With DFT-PBE, we obtain for SnSi9 (I-4) a lowest optical phonon at the zone centre (negative if imaginary) of 122.0 cm⁻¹, a mean electronic relative permittivity of 14.06 and a long-wavelength refractive index (mean over directions) of 3.749.
With AM05, we obtain for L10 NiFe (under biaxial strain of +2% in the (001) plane) a lowest optical phonon at the zone centre (negative if imaginary) of 232.9 cm⁻¹.
With GFN1-xTB (tight binding), we obtain for γ-CuBr (F-43m) (uniaxially strained by +0.8% along [110]) a lowest optical phonon at the zone centre (negative if imaginary) of 167.0 cm⁻¹.
With SevenNet-l3i5 (machine-learned potential), we obtain for Pd6TlBBi (P-6) a lowest optical phonon at the zone centre (negative if imaginary) of -52.87 cm⁻¹.
Calculations on Y4As2Se3 (P-6m2) with DFT-r2SCAN yield a lowest optical phonon at the zone centre (negative if imaginary) of 28.11 cm⁻¹.
With DFT (LDA), we obtain for Sn2Cs2Br3I3 (Pmmm) a lowest optical phonon at the zone centre (negative if imaginary) of -62.31 cm⁻¹.
Calculations on half-Heusler NiHfSi (uniaxially strained by +2.25% along [001]) with DFT-PBEsol yield a lowest optical phonon at the zone centre (negative if imaginary) of 238.4 cm⁻¹.
With DFT-PBE, we obtain for Bi2O2Se (I4/mmm) a lowest optical phonon at the zone centre (negative if imaginary) of 23.85 cm⁻¹.
With DFT-PBEsol, we obtain for GeSb2Se4 (I-4m2) a lowest optical phonon at the zone centre (negative if imaginary) of -107.9 cm⁻¹.
With SevenNet-l3i5 (machine-learned potential), we obtain for cubic FeVSb a lowest optical phonon at the zone centre (negative if imaginary) of 195.5 cm⁻¹.
With SevenNet-0 (machine-learned potential), we obtain for AlTiSm2O6 (R-3) a lowest optical phonon at the zone centre (negative if imaginary) of 41.58 cm⁻¹.
Calculations on Ti2Pt2SiGe (P-4m2) (-2.4% uniaxial strain along [100]) with DFT-PBEsol yield a lowest optical phonon at the zone centre (negative if imaginary) of 112.2 cm⁻¹.